Calculated properties

Crystal & Case & Method & Remark & Segregation energy from a substitutional site in bulk IrAl (negative if bound) (most stable site) [eV] \\
\hline
substitutional Mo on the Al site at the Σ3 (112)[1-10] symmetric tilt grain boundary of CsCl-type IrAl & one solute atom per 0.88 nm² & DFT-PBEsol & not checked against measurements & -1.14 \\